First-principles data

Sr₂BC₃O₅N₃ (R3); HSE06 hybrid DFT (remark: without LO-TO splitting); highest Γ-point phonon frequency: 1610 1/cm
CdTa2O6 (R3); r2SCANh (remark: without LO-TO splitting); highest Γ-point phonon frequency: 960 1/cm